tetragonal PdZnAgCu in #99 was studied in r2SCAN, where its resistivity from phonons at 300 K (in the basal plane) equals 5.381 μΩ cm, its resistivity from phonons at 300 K (along c) equals 4.842 μΩ cm, its electron-phonon coupling constant λ equals 0.243 and its electrons' mean free path at 300 K equals 19.22 nm.

Within PBEsol, hexagonal scandium monotelluride in #187 is found to have a resistivity from phonons at 300 K (in the basal plane) of 37.14 μΩ cm, a resistivity from phonons at 300 K (along c) of 46.38 μΩ cm, an electron-phonon coupling constant λ of 0.398 and an electrons' mean free path at 300 K of 3.288 nm.

Within r2SCAN, trigonal Hf2Zr2CN3 in #164 is found to have a resistivity from phonons at 300 K (in the basal plane) of 36.20 μΩ cm, a resistivity from phonons at 300 K (along c) of 15.02 μΩ cm, an electron-phonon coupling constant λ of 0.482 and an electrons' mean free path at 300 K of 6.574 nm.

Within r2SCAN, MgZr2Rh3 in P4/mmm (on the lattice of MgTi2Rh3) is found to have a resistivity from phonons at 300 K (in the basal plane) of 37.95 μΩ cm, a resistivity from phonons at 300 K (along c) of 32.73 μΩ cm, an electron-phonon coupling constant λ of 0.679 and an electrons' mean free path at 300 K of 4.702 nm.

Within PBEsol, hexagonal ScAlB4 in #191 (2/2 superlattice) is found to have a resistivity from phonons at 300 K (in the basal plane) of 7.944 μΩ cm, a resistivity from phonons at 300 K (along c) of 10.27 μΩ cm, an electron-phonon coupling constant λ of 0.271 and an electrons' mean free path at 300 K of 17.22 nm.

Within r2SCAN, tetragonal CaAg3Si in #107 is found to have a resistivity from phonons at 300 K (in the basal plane) of 22.77 μΩ cm, a resistivity from phonons at 300 K (along c) of 17.96 μΩ cm, an electron-phonon coupling constant λ of 0.499 and an electrons' mean free path at 300 K of 6.753 nm.

tetragonal VMo5Ge2 in #115 was studied in r2SCAN, where its resistivity from phonons at 300 K (in the basal plane) equals 21.46 μΩ cm, its resistivity from phonons at 300 K (along c) equals 22.42 μΩ cm, its electron-phonon coupling constant λ equals 0.531 and its electrons' mean free path at 300 K equals 5.158 nm.

Within r2SCAN, trigonal CoPt2Si6 in #164 is found to have a resistivity from phonons at 300 K (in the basal plane) of 12.02 μΩ cm, a resistivity from phonons at 300 K (along c) of 18.89 μΩ cm, an electron-phonon coupling constant λ of 0.284 and an electrons' mean free path at 300 K of 15.48 nm.